Calculated properties

Ag$_{2}$BiSbSe$_{4}$ (space group Imma), self-trapped hole (STH); r2SCAN (remark: no self-trapped carrier was found); polaron binding energy: 0.00 eV
AgCuHgSiS$_{4}$ (space group I$\bar{4}$), electron trapped by its own lattice distortion; r2SCAN (remark: no self-trapped carrier was found); polaron binding energy: 0.00 eV
Cu2CdSnSe2S2 (space group Fmm2), self-trapped electron; r2SCAN (remark: no self-trapped carrier was found); polaron binding energy: 0.00 eV
TbTaO4 (space group C2/c), self-trapped electron; r2SCAN; polaron binding energy: 0.62 eV; depth of the level below the bottom of the conduction band: 1.61 eV; lattice distortion energy: 0.99 eV; migration barrier: 0.17 eV
spurrite Ca$_{5}$Si$_{2}$O$_{8}$(CO$_{3}$), electron trapped by its own lattice distortion; r2SCAN; polaron binding energy: 1.96 eV; depth of the level below the bottom of the conduction band: 4.59 eV; lattice distortion energy: 2.63 eV; migration barrier: 1.13 eV
WOBr4 (space group I4), self-trapped electron; r²SCAN+rVV10 (remark: no self-trapped carrier was found); polaron binding energy: 0.00 eV
chalcopyrite InGaP2 (space group I-42d), self-trapped hole; r2SCAN (remark: no self-trapped carrier was found); polaron binding energy: 0.00 eV
CaSb10O10S6 (space group C2/c), self-trapped electron; r2SCAN (remark: The perfect crystal gains by a distortion that a defect or a carrier set off in another calculation, so it is probably unstable at 0 K, and these numbers are for the undistorted form); polaron binding energy: 0.39 eV; depth of the level below the bottom of the conduction band: 1.40 eV; lattice distortion energy: 1.01 eV
scheelite-type ScVO$_{4}$ (space group I4$_{1}$/a), electron trapped by its own lattice distortion; r2SCAN; polaron binding energy: 0.53 eV; depth of the level below the bottom of the conduction band: 1.22 eV; lattice distortion energy: 0.69 eV; migration barrier: 0.21 eV
HgBeS$_{2}$ (space group Pna2$_{1}$), self-trapped hole (STH); r2SCAN (remark: no self-trapped carrier was found); polaron binding energy: 0.00 eV
BiGeTe$_{3}$ (space group P$\bar{3}$1m), self-trapped hole (STH); r²SCAN+rVV10 (remark: no self-trapped carrier was found); polaron binding energy: 0.00 eV
Sn$_{2}$O(CN$_{2}$) (space group Pccn), electron trapped by its own lattice distortion; r2SCAN (remark: no self-trapped carrier was found); polaron binding energy: 0.00 eV
Ca4NiO6 (space group R-3c), self-trapped electron; r2SCAN; polaron binding energy: 0.56 eV; depth of the level below the bottom of the conduction band: 1.35 eV; lattice distortion energy: 0.79 eV; migration barrier: 0.18 eV
ThNF (space group R$\bar{3}$m), self-trapped hole (STH); r2SCAN (remark: no self-trapped carrier was found); polaron binding energy: 0.00 eV
Ge$_{7}$Si$_{25}$ (space group P1), self-trapped hole (STH); r2SCAN (remark: no self-trapped carrier was found); polaron binding energy: 0.00 eV
KBH$_{4}$ (space group P4$_{2}$/nmc), self-trapped hole (STH); r2SCAN; polaron binding energy: 1.51 eV; height of the level above the top of the valence band: 3.90 eV; lattice distortion energy: 2.39 eV; migration barrier: 0.13 eV
Sr$_{2}$MgH$_{6}$ (space group P$\bar{3}$m1), electron trapped by its own lattice distortion; r2SCAN (remark: no self-trapped carrier was found); polaron binding energy: 0.00 eV
Zr5Ti7O24 (space group Pc), self-trapped electron; r2SCAN; polaron binding energy: 0.54 eV; depth of the level below the bottom of the conduction band: 1.31 eV; lattice distortion energy: 0.77 eV; migration barrier: 0.24 eV
Ruddlesden-Popper Ba$_{2}$ZrO$_{4}$ (space group I4/mmm), electron trapped by its own lattice distortion; r2SCAN (remark: no self-trapped carrier was found); polaron binding energy: 0.00 eV
BaSb$_{2}$F$_{12}$ (space group P$\bar{1}$), electron trapped by its own lattice distortion; r²SCAN+rVV10; polaron binding energy: 1.30 eV; depth of the level below the bottom of the conduction band: 3.39 eV; lattice distortion energy: 2.09 eV; migration barrier: 0.72 eV
Ba$_{2}$Bi$_{2}$O$_{7}$ (space group Imma), self-trapped hole (STH); r2SCAN; polaron binding energy: 0.20 eV; height of the level above the top of the valence band: 0.79 eV; lattice distortion energy: 0.59 eV
Ag$_{4}$P$_{2}$S$_{7}$ (space group C2/c), self-trapped hole (STH); r2SCAN (remark: no self-trapped carrier was found); polaron binding energy: 0.00 eV
Cs$_{5}$BiMo$_{4}$O$_{16}$ (space group C2/c), electron trapped by its own lattice distortion; r2SCAN; polaron binding energy: 0.87 eV; depth of the level below the bottom of the conduction band: 2.62 eV; lattice distortion energy: 1.75 eV
Ba$_{3}$Sb$_{2}$O (space group Pbam), electron trapped by its own lattice distortion; r²SCAN+rVV10; polaron binding energy: 0.10 eV; depth of the level below the bottom of the conduction band: 0.57 eV; lattice distortion energy: 0.47 eV